Simulation summary

1. MoC (space group P-6m2), Fe migration by the vacancy mechanism, on C's site, paired with a vacancy of C: RPBE on r2SCAN geometries (remark: not checked against measurements; a lower path may be missing; activation energies built on it missed their lab check) migration barrier within the (001) plane 2.42 eV, upper-bound activation energy for migration in three dimensions 4.12 eV, energy of the highest solute–vacancy exchange transition state above the lowest-energy solute–vacancy pair 2.36 eV